Computed values

We ran DFT (r2SCAN) on rhombohedral yttrium oxide chloride and found that its calculated least direct gap is 5.19 eV.

When boron fluoride oxide in Cmc2₁, #36 is calculated with hybrid DFT (HSE06), the calculated least direct gap is 9.05 eV.